Computed values

1. CsCl-type PdMn, (001)-plane biaxial strain: +2.4%, cell clamped out of plane: PBEsol (remark: not the ground state) orbital moment of the most magnetic element 0.006 μB, mean in-plane stress, positive in tension 5.955 GPa
2. Rh2CoSb [I4/mmm]: PBEsol orbital moment of the most magnetic element 0.135 μB
3. MnMgSi [No. 129], ε = +2.4% along [001], all other strain components zero: r2SCAN (remark: doubtful) orbital moment of the most magnetic element 0.020 μB, energy relative to the unstrained cell 4.653 meV/atom, uniaxial stress, positive in tension 3.750 GPa
4. WMn2InB4 [Pmmm]: r2SCAN (remark: doubtful) orbital moment of the most magnetic element 0.014 μB
5. L12 Co3Pt, -2.4% (110) biaxial strain: LDA orbital moment of the most magnetic element 0.073 μB, energy relative to the unstrained cell 21.57 meV/atom, mean in-plane stress, positive in tension -13.21 GPa
6. Co3MnHf2 [No. 166], -1% (0001) biaxial strain: r2SCAN (remark: doubtful) orbital moment of the most magnetic element 0.004 μB, energy relative to the unstrained cell 3.059 meV/atom, mean in-plane stress, positive in tension -3.543 GPa
7. CoMn2Ge [No. 123], -3% (001) biaxial strain: rVV10 orbital moment of the most magnetic element 0.015 μB, energy relative to the unstrained cell 19.56 meV/atom, mean in-plane stress, positive in tension -8.474 GPa
8. AlFe3 [No. 225], uniaxial strain ε = -2.4% along [111]: PBEsol orbital moment of the most magnetic element 0.050 μB, energy relative to the unstrained cell 8.105 meV/atom, uniaxial stress, positive in tension -9.582 GPa